Calculated properties

* Rb2AuAgTe2 in C2/m, monoclinic: mTASK CBM effective mass 0.64 m_0
* ordered K0.5Na0.5RbSe in P4mm, tetragonal: TASK CBM effective mass 0.40 m_0
* Ca2Zn3O5 in R-3m: BLYP CBM effective mass 0.31 m_0
* Ba4Tl3InBi3As in Cm, monoclinic: GGA-PBEsol CBM effective mass 0.42 m_0
* SrAl2O4 in P2_1/m, monoclinic: vdW-DF CBM effective mass 0.42 m_0
* HgPbS2 in Cm, monoclinic: BEEF-vdW (remark: doubtful) CBM effective mass 0.38 m_0
* ordered CaSi0.5Ge0.5O3 in Fm-3m, cubic: MS0 CBM effective mass 0.29 m_0
* ordered CsK1.5Na0.5H2Br in Amm2, orthorhombic: r²SCAN CBM effective mass 0.56 m_0